DFT results

formula; system; functional; remark; result
Al0.83Sc0.17N (wurtzite), Y content 12.5% of cation sites; stress-free, one quasi-random Al34Sc8Y6N48 cell; DFT (r2SCAN); -; "static permittivity perpendicular to c (at fixed strain) 9.64; static permittivity along c (at fixed strain) 12.81"
HNMe2 adsorbed on TiN(111), with a full layer of O in the places of the next N, and H on one O in three; coverage 1.08 per nm², reacted: C2H8N (with H from the surface, unbound); vdW-DF2; "not checked against measurements; an idealized termination; other products may be lower"; reactive adsorption energy from the gas (negative if exothermic) -0.94 eV